Calculated properties

compound	space group	case	theory	remark	result
Rh$_{3}$Te$_{8}$	P2$_{1}$/c, #14	-	DFT-r2SCAN	-	shear modulus 44 GPa; Young's modulus 108 GPa
La$_{2}$Be$_{2}$GeSi	Imm2, #44	-	DFT-r2SCAN	the magnetic order is undecided	largest atomic moment 0.16 μB; magnetisation 0.13 T; size of the spin polarisation at Fermi level 44 %
GeRuO$_{3}$	Cmc2$_{1}$, #36	-	DFT-r2SCAN	-	formation energy -1.37 eV per atom
CrSeI	P3m1, #156	-	r²SCAN+rVV10	-	energy above competing phases 46 meV/atom
CoRuO$_{2}$(BO$_{3}$)	P2$_{1}$/c, #14	-	r²SCAN+U	-	calculated least direct gap 0.36 eV
SrMnO2	P3m1	-	r²SCAN+U	-	shear modulus 32 GPa; Young's modulus 87 GPa
Mn2Cu3Ga	R-3m	(10-17) surface	DFT-r2SCAN	-	work function 4.24 eV
Sn$_{3}$MoO$_{6}$	Pc, #7	-	r²SCAN+rVV10	-	formation energy -1.79 eV per atom
Ca$_{3}$SnO$_{4}$	Pmc2$_{1}$, #26	-	DFT-r2SCAN	-	net magnetic moment 0.00 μB per atom
Cr$_{2}$Si$_{5}$O$_{12}$	Cmmm, #65	-	r²SCAN+U	-	formation energy -2.82 eV per atom
LaTiO$_{3}$	R$\bar{3}$c, #167	-	r²SCAN+U	-	bulk modulus 178 GPa
GaTi$_{4}$SbO$_{12}$	Immm, #71	-	r²SCANh	-	formation energy -2.84 eV per atom